Crystal  Symmetry  Case  Functional  Remark  Result  experiment
rhombohedral Al7 Cr3 Te14  R-3  -  r²SCAN+rVV10  -  mass density 4.91 g/cm^3; energy above the convex hull of competing phases 35 meV atom⁻¹; cohesive energy 3.49 eV atom⁻¹; total density of states (TDOS) at E$_{F}$ 0.26 per eV per atom  -
cubic Cu4 Ge1 In3 Zr4  P-43m  -  r2SCAN  -  B$_{0}$ 115 GPa  -
orthorhombic Ce1 N4 Zr2  Pnma  $\mathrm{V_{N}}^{×}$, N-rich conditions  r2SCAN  -  formation energy E$_{f}$ 1.21 eV  -
monoclinic N4 Na1 Si6  Cc  -  r2SCAN  -  calculated E$_{gap}$ 1.12 eV  -
LiZn7Mo8O32  C2  -  r2SCAN  the magnetic order is undecided  magnetic moment 0.02 μ_B/atom  -
monoclinic Ge24 Ta11 Tc1  C2  -  r2SCAN  -  magnetic moment 0.00 μ_B/atom  -
monoclinic Al1 Ni6 V3  P2$_{1}$/m  (100) surface plane  the study of adsorption in BEEF-vdW (on RPBE's structures)  -  BEEF-vdW ensemble uncertainty in the H adsorption energy 0.08 eV; BEEF-vdW ensemble uncertainty in the N adsorption energy 0.30 eV; BEEF-vdW ensemble uncertainty in the adsorption energy difference between H and N 0.30 eV  -
omega-Hf  -  (10-12) surface plane  r2SCAN  -  electron work function 3.65 eV  Hf (P63/mmc): work function = 3.53 eV (thermionic)
monoclinic Al1 Ga1 Ir2 Te8  P2/m  -  r²SCAN+D4  -  sliding barrier ΔE$_{slide}$ 10.44 meV/Å²; sliding barrier ΔE$_{slide}$ (larger value if there are two inequivalent gaps) 10.44 meV/Å²  -
monoclinic Gd2 O2 Se2 V1  C2/m  -  HSE06  -  calculated E$_{gap}$ 2.40 eV  -
orthorhombic Al1 Cs1 O4 Te1  Pna2$_{1}$  -  HSE06  -  calculated E$_{gap}$ 4.90 eV  -
YCdAsSe  C2/m  -  r²SCAN+rVV10  -  B$_{0}$ 54 GPa  -
rhombohedral N4 Th3  R-3m  -  r²SCAN+rVV10  -  shear modulus 55 GPa; Young modulus 147 GPa  -
monoclinic Al1 Mg15 Se8 Te8  Cm  -  HSEsol  -  formation energy per atom -1.13 eV atom⁻¹  -
cubic B2 Ca3 N4  Pm-3m  -  r2SCAN  -  magnetic moment 0.00 μ_B/atom  -
Ag2ScAlHf2Se8  P2221  (110) surface, slab: large  the study of adsorption in HSE06+D4 (starting from r²SCAN's structures)  -  E$_{ads}$ of CO (HSE06+D4) -0.77 eV  -
triclinic Br4 Mg1 S5  P1  -  r²SCAN+rVV10  -  cell volume per atom 28.7 Å^3/atom  -
monoclinic Cd1 Cu2 Ge1 S3 Se1  Cm  -  HSE06  -  calculated E$_{gap}$ 1.46 eV  -
Ta3Ir2PtAl2Sb  I-4m2  -  r²SCANh  -  calculated minimum direct band gap 0.88 eV; calculated band gap including spin-orbit coupling 0.88 eV; mass density 12.86 g/cm^3; energy above the convex hull of competing phases 4 meV atom⁻¹  -
cubic Re24 W5  I-43m  -  r2SCAN  -  magnetic moment 0.00 μ_B/atom  -
Ca2MgTaO5F  Pc  -  r2SCAN  -  magnetic moment 0.00 μ_B/atom  -
monoclinic Ag2 Se1  P2$_{1}$/c  (001) surface plane  r2SCAN  -  E$_{surf}$ 0.25 J m-2  -
orthorhombic Na3 O6 Sr2 Ta1  Fddd  -  r2SCAN  -  mass density 5.26 g/cm^3; energy above the convex hull of competing phases 19 meV atom⁻¹; cohesive energy 5.31 eV atom⁻¹  -
orthorhombic Al1 Cu1 S1 Se1  I2$_{1}$2$_{1}$2$_{1}$  -  r²SCAN+rVV10  -  cell volume per atom 19.7 Å^3/atom  -
trigonal Gd25 Rh53  P-3m1  (0001) surface plane  r2SCAN  -  E$_{surf}$ 1.82 J m-2  -
SnGeO4  P-421m  -  r2SCAN  -  calculated minimum direct band gap 1.78 eV  -
trigonal Au2 C3 Ta4  P-3m1  -  r2SCAN  -  formation energy per atom -0.56 eV atom⁻¹  -
monoclinic Ba3 Cu2 In1 O5 Sc1 Te2  C2/m  -  HSE06  -  magnetic moment 0.00 μ_B/atom  -
tetragonal O2 Ti1  I4/mmm  -  HSE06  -  formation energy per atom -3.16 eV atom⁻¹  O2 Ti1 (rutile, P42/mnm): formation enthalpy = -225.7 kcal/mol
orthorhombic Nd8 O32 Si1 V7  Pmm2  -  r2SCAN  4f moments left out; the magnetic order is undecided  largest atomic magnetic moment 0.19 μB; μ$_{0M}$ 0.02 T; ferromagnetic stabilization energy relative to the lowest competing magnetic order 0.0 meV per magnetic atom  -
Zn7In2As2Se7  F222  -  r2SCAN  -  B$_{0}$ 62 GPa  -
cubic Ag1 Al1 La1 O6 Ta1  F-43m  -  r2SCAN  -  mass density 7.90 g/cm^3; energy above the convex hull of competing phases 98 meV atom⁻¹; cohesive energy 6.43 eV atom⁻¹  -